Computed values

Q: What does hybrid DFT (HSE06) give for LiScNiPb (space group F-43m)?
A: The calculated smallest valence-to-conduction band separation at the same k-point is 1.06 eV, the calculated fundamental gap including spin–orbit effects is 0.50 eV and the calculated min. direct gap (incl. SOC) is 1.02 eV.

Q: What does DFT (r2SCAN) give for PtCu$_{5}$ (space group Cmmm)?
A: The formation energy per atom is -0.10 eV/atom.

Task: estimate the hybrid DFT (HSE06) result for Ba3SbO6 (space group P21/c).
Answer: calculated smallest valence-to-conduction band separation at the same k-point 0.32 eV

Q: What does DFT (r2SCAN) give for Sc$_{4}$Au$_{5}$In (space group P4/mmm)?
A: The product of resistivity and electron mean free path along the least favourable axis is 15.7 ×10⁻¹⁶ Ω m².